First-principles data

one In atom on free-standing monolayer 1H-MoS2 with one S vacancy in the upper face, at 2% biaxial tension by rev-vdW-DF2 on r2SCAN+rVV10 geometries (remark: the same calculation in r2SCAN+rVV10 missed its lab check; the top is a crossing of two electronic states) → ΔE_TS for atom permeation, referenced to the gas-phase atom 3.10 eV, energy relative to an adatom on the pristine sheet at the transition state for passing through 4.67 eV
ordered Ga0.875Al0.125As [F-43m], interstitial nitrogen (N(i)), ordered alloy by HSE06 → closest nitrogen–arsenic distance, charge state 0 1.81 Å, closest nitrogen–aluminum distance, charge state -1 1.82 Å
O vacancy near the SiO2/Si0.75Ge0.25(001) interface, with Si0.75Ge0.25 strained to Si, 0.9 Å into the Si0.75Ge0.25 from interface 1, total charge 0, reaction: among the atoms of Si-Si + NH3, a step that breaks N-H and forms Si-H by r2SCAN + transition-state theory with a kT/h prefactor (remark: one path at one site in one model; a more direct path may be much lower; not checked against measurements) → order of magnitude, log10(k/s⁻¹), of the forward rate with zero-point vibrational energy correction at 125 °C 9.6, order of magnitude, log10(k/s⁻¹), of the forward rate with zero-point vibrational energy correction at 400 °C 11.2, log10(k_rev/s⁻¹) with zero-point energy correction at 125 °C 2.7, log10(k_rev/s⁻¹) with zero-point energy correction at 400 °C 7.1
gaseous FeCp(SiH3)(CO)2, name: dicarbonyl(cyclopentadienyl)(silyl)iron by G0W0@ωB97X-D3(BJ)//ωB97X-D3(BJ) (remark: not checked against measurements) → binding energy of occupied level 7 counted down from the HOMO, degenerate levels counted once 11.7 eV, binding energy of occupied level 8 counted down from the HOMO, degenerate levels counted once 11.8 eV, binding energy of occupied level 9 counted down from the HOMO, degenerate levels counted once 13.7 eV, binding energy of occupied level 10 counted down from the HOMO, degenerate levels counted once 14.3 eV, binding energy of occupied level 11 counted down from the HOMO, degenerate levels counted once 14.7 eV, binding energy of occupied level 12 counted down from the HOMO, degenerate levels counted once 14.9 eV
a single Hf adatom on bare AlN(10-10) by transition-state theory on rev-vdW-DF2 with r2SCAN+rVV10's prefactor (remark: the same calculation in r2SCAN+rVV10 missed its lab check on barriers; the adatom is metastable, as it's lower once it enters or rearranges the surface) → hopping rate per path in the second easiest direction at 25 °C 7.2e-42 s⁻¹, hopping rate per path in the second easiest direction at 100 °C 6.1e-31 s⁻¹, hopping rate per path in the second easiest direction at 250 °C 1.8e-18 s⁻¹, hopping rate per path in the second easiest direction at 400 °C 1.4e-11 s⁻¹
amorphous ternary oxide containing indium and zinc in a mole ratio of 1 to 1, Zn atom (bonded to 4 O; 2.66 Å from the defect) at an O vacancy holding one H (charge +1; as H on metal; the missing O was bonded to 3 In; nearest metals In at 1.9 Å, In at 2.3 Å, In at 2.6 Å, Zn at 3.3 Å and Zn at 3.3 Å) by r2SCAN (remark: not checked against measurements; a learned potential made the glass; includes a lasting rearrangement of the glass; without the cell's charged background, about 0.2 eV higher per unit of positive charge; with the core hole its sign may differ) → Zn 1s binding energy shift without final-state effects, relative to the Zn average in the defect-free film 0.12 eV, Zn 1s binding energy shift in the initial-state approximation, relative to the same atom without the defect -0.12 eV
amorphous ternary oxide containing indium and gallium in a mole ratio of 1 to 2, Ga atom (bonded to 5 O at 1.88 to 1.99 Å), defect-free quenched configuration #5 by LAK on r2SCAN geometries (remark: such values missed their lab check; a learned potential made the glass) → gallium-71 quadrupolar coupling C_Q 9.3 MHz
Ru(acac)2(CO)2* → Ru(acac)(CO)2* + acac* (acac = acetylacetonate) on Ru(10-15) with a preadsorbed B layer of 10.6 per nm², 1.69 nm² cell, acac: acetylacetonate by harmonic transition-state theory on r2SCAN+rVV10//rev-vdW-DF2 (remark: the same calculation in rev-vdW-DF2 missed its lab check on clean surfaces' barriers; the barrier may be too high, as the path starts above the reactants' lowest state; the surface itself rearranges; the search may have missed a lower arrangement of the layer; DFT didn't follow the whole path; may be too fast, as any rise to the separated fragments isn't counted) → log10 of the fraction of gas-phase collisions with the surface that lead to reaction at 300 °C 0.0